Fe4HfSi3 in P4/mmm by HSE (remark: doubtful) -> computed energy gap 0.6 eV